DFT results

| Compound | Case | Functional | Remark | Threshold energy for recoil ejection of Hf in the form of HfCl3(OH) [eV] |
|---|---|---|---|---|
| surface of amorphous HfO2, initially bare, with 5.0 HCl per nm² added | recoil ejection of HfCl3 from the surface, whole-group outward normal kick of HfCl3 (shared ligands counted), surface bonds 3 Hf-O + 2 Cl-Hf, Hf depth 2.27 Å below the highest atom, 1.19 nm² cell at 0 K | r2SCAN molecular dynamics | not checked against measurements; may be off, as the trajectory didn't conserve energy well; a weaker kick sends it skimming sideways, and might free it in the end; a learned potential made the glass; the threshold for a recoil of one of its atoms alone could be quite different | 11.5 |